DFT-r2SCAN predicts that half-Heusler YNiBi (remark: signs depend on the cell's orientation) has a d14 coefficient for second-harmonic generation of -783 pm/V.
DFT-r2SCAN gives hafnon (hafnium silicate) (T = 600 K) a lattice thermal conductivity (kL) of 9.5 W m⁻¹ K⁻¹, an isotopically pure κph of 9.5 W m⁻¹ K⁻¹, a lattice thermal conductivity at a crystallite size of 100 nm of 6.6 W m⁻¹ K⁻¹, a lattice thermal diffusivity of 2.8 mm²/s, a heat capacity at constant volume (Cv) of 3.37 MJ/(m³ K) and a heat-capacity-weighted relative anharmonic linewidth (% of phonon frequency) of 2.1.
DFT-r2SCAN gives Ga4AsP3 in P-43m a strongest IR peak position of 353 cm^-1, an integrated intensity of the strongest infrared absorption band of 1821 km/mol, an IR intensity summed over all modes of 2315 km/mol and a largest ωLO among the polar modes of 384 cm^-1.
DFT-r2SCAN predicts that Er2Mg3Ru in P4/mmm, no. 123 has a Tc for a Coulomb pseudopotential of 0.10 with 4f moments neglected of 0.00 K and a Tc for a Coulomb pseudopotential of 0.16 with 4f moments neglected of 0.00 K.
r²SCAN+rVV10 gives Cs2Pt3NpS6 in Fmmm, no. 69 (remark: has imaginary modes; without LO-TO splitting) a highest phonon wavenumber at q = 0 (without LO–TO splitting) of 376 cm^-1.
HSE06 with spin–orbit coupling gives p-type conduction in CoSbP in P21/c, no. 14 a maximum PF/τ at 300 K of 10 ×10¹⁰ W/(m K² s), a maximum PF/τ at 600 K of 32 ×10¹⁰ W/(m K² s) and a maximum PF/τ at 900 K of 63 ×10¹⁰ W/(m K² s).
r²SCAN+rVV10 predicts that W2MoS6 in P-6m2, no. 187 has a calculated direct band gap with SOC of 1.35 eV.
r²SCAN+rVV10 predicts that SbSe2 in C2/m, no. 12 (T = 300 K) has a grain-interior phonon thermal conductivity parallel to a at 100 nm grain size of 0.65 W m⁻¹ K⁻¹, a b-axis lattice thermal conductivity of a single 100 nm grain of 2.5 W m⁻¹ K⁻¹ and a lattice thermal conductivity along the c axis within a single 100 nm grain of 0.83 W m⁻¹ K⁻¹.